Simulation summary

The (1 0 0) face of Fe<sub>2</sub>ErSi<sub>2</sub> (space group I4/mmm, #139) (3.9 Å thin film) was studied in MACE-MPA-0 (machine-learned potential), where its surface formation energy equals 2.0 J m⁻².